Calculated properties

LDA predicts that Pb substituting for Sn in Ga5AlSn (P4/mmm) (1 in 4) has a DOS near EF (about ±0.4 eV) of 0.392 states/eV per atom. LDA predicts that the (11-20) facet of rhombohedral Al2PAs (R-3m) (3.6 Å film) has an electron affinity χ of 4.62 eV. HSE06 predicts that orthorhombic CaYIr2Ga (Imm2) has a calculated energy band gap of 0.00 eV. r²SCAN+D3(BJ) predicts that tetragonal AcSbOSe2 (P4/nmm) has a lattice parameter a of 4.151 Å, a unit-cell parameter c of 14.52 Å, a theoretical density of 6.940 g cm⁻³, a mean nearest-neighbour distance of 2.583 Å and an avg. interlayer spacing of 14.52 Å. PBEsol gives the (001) surface of V4SiSe8 (F-43m) (14.9 Å film) a DOS near EF (about ±0.2 eV) of 0.425 states/eV per atom, a spin polarization near the Fermi level of -20.73 % and a maximum site-projected spin moment of 0.987 μB. LDA gives rhombohedral IrAlF6 (R-3) (remark: doubtful) a directionally averaged hole effective mass (harmonic mean) of 6.862 mₑ. r²SCAN+rVV10 predicts that the point defect Sb_Sn in monoclinic SnZrBr6 (C2/m) (1 in 4) has a net spin magnetisation per cell of 1 μB and a maximum site-projected spin moment of 0.479 μB. HSE03+SOC gives the (100) facet of tetragonal ZrNi2Cu (I4/mmm) (3.8 Å film) (remark: doubtful: it includes the strain energy of another functional's geometry) a γ_surf of 2.01 J m⁻². HSE06 predicts that orthorhombic RbBaBr3 (Pmmn) has a calculated largest eigenvalue gap in the neighborhood of the Fermi level of 5.284 eV and a calculated E_LUMO − E_HOMO of 5.284 eV. r²SCAN+SOC predicts that the (110) surface of YAlC (Cmcm) (6.5 Å film) has an E_vac − EF of 3.04 eV. r²SCAN+rVV10 gives orthorhombic Ta5Co (Cmmm) a DOS near EF (about ±0.2 eV) of 0.851 states/eV per atom. r²SCAN+D3(BJ)-ATM predicts that the (100) facet of orthorhombic CdZn4S2Se3 (Imm2) (5.9 Å film) has an E_vac − E_VBM of 5.95 eV. BEEF-vdW predicts that the neutral point defect V_Se (site 4 of 7) in trigonal Pt4SSe7 (P3m1) (36-atom cell) has a DOS near EF (about ±0.4 eV) of 0.252 states/eV per atom. PET-OMat-S (machine-learned potential) gives the (010) surface of Sr2ZnAl3 (Cm) (7.0 Å film) a γ_surf of 0.71 J m⁻². PBEsol gives the point defect Mg_V in palmierite-type Ba3V2O8 (1 in 4) a net spin magnetisation per cell of 3 μB and a maximum site-projected spin moment of 0.694 μB. r2SCAN predicts that the point defect Pt_Ir (6-fold site) in monoclinic La3Ir7Pd2 (C2/m) (1 in 21) has a lattice parameter a of 9.290 Å, a unit cell dimension b of 5.366 Å, a unit-cell parameter c of 9.449 Å, a doped-site bond distance d_avg, averaged over the 6 nearest neighbours of 2.748 Å and a ΔV/V (per-atom volumes) of 0.143 %. PET-OMat-S (machine-learned potential) predicts that monoclinic CuInGa3 (P21/m) has a formation energy per atom of -0.01 eV/atom. PBEsol gives a vanadium substitutional on Ta in monoclinic TaZn2Al5 (C2/m) (1 in 4) a substitution energy of 0.19 eV. optB88-vdW gives the neutral point defect As_Sb in rhombohedral InAl3As3Sb (R3m) (32-atom cell, from the pure elements) (remark: doubtful: it includes the strain energy of another functional's geometry) a formation energy E_f of -0.95 eV. LAK predicts that Ba2Mg6SiGe2 (Amm2) has a DOS near EF (about ±0.4 eV) of 0.332 states/eV per atom and an enthalpy of mixing ΔH_mix from the P-62m end members Ba2Mg6Ge3 and Ba2Mg6Si3 of 0.103 meV per atom. r2SCAN predicts that tetragonal CdAg11Al20 (I-4m2) has a DOS near EF (about ±0.4 eV) of 0.351 states/eV per atom. PBEsol predicts that the neutral point defect Al_Au (4-fold site) in rhombohedral LaAu4ZnAl2 (R-3m) (32-atom cell, from the pure elements) has a formation energy E_f of 0.82 eV. r²SCAN+rVV10 gives the point defect Fe_Ru in 4H-BaRuO3 (1 in 8) (remark: doubtful: the cells may be in different spin or electronic states, so their differences needn't come from the stated change) a substitution energy of -2.35 eV. PBEsol predicts that the (110) facet of tetragonal VW3Cr4 (P4/mmm) (4.2 Å film) has a γ_surf of 3.38 J m⁻².